compound  case  functional  remark  electronic energy of the transition state relative to the separated reactants (2 Si-O bonds form, Si-Si breaks, O-O breaks and 2 H transfers) [kJ/mol]
oxidative attack of H₂O₂ together with HCl on the Si–Si bond of the silicon model cluster SiH₂(SiH₃)-SiH₃ in water  3 more explicit waters, c(etchant) = 1 mol/L, etchant preassembled, oxidation in one step  ωB97M-V/SMD//B3LYP-D4  this method missed its lab check  83.3